Formula; Space group; Case; Theory; VBM depth below vacuum [eV]
CdGeTeO6 (11-20) surface; P312; slab thickness = 5.1 Å; mBEEF; 8.03
Rb2TeCl2Br4; I4/m; (101) surface, 6.1 Å film; r²SCAN+D4; 6.28
YPSe4; P-1; sheet, 2 layers; HSE06+D3(BJ); 6.46
SrPb2Te3 (11-20) surface; P-3m1; slab thickness = 9.2 Å; sX-LDA; 5.00
CsI4 (001) surface; P21/c; slab thickness = 20.4 Å; PBEsol; 5.47
Tl2SeI4 (101) surface; I4/mmm; slab thickness = 5.9 Å; r²SCAN+SOC; 5.48
germanium telluride; -; thin film exposing the (100) face, approximately 12 Å thick; LDA; 4.48
GaAlNAs (110) surface; P2221; slab thickness = 3.6 Å; r²SCAN+rVV10; 5.77
Li2O; Fm-3m; (110) surface, 14.6 Å film; vdW-DF3-opt1; 5.17
SnGeSi (010) surface; Imma; film thickness: 8.4 Å, termination: H; PBEsol; 4.01
InGaBSb3 (100) surface; Imm2; slab thickness = 4.1 Å; PBEsol; 4.28
CaZnPH (11-20) surface; R-3m; slab thickness = 8.0 Å; HSE06; 4.50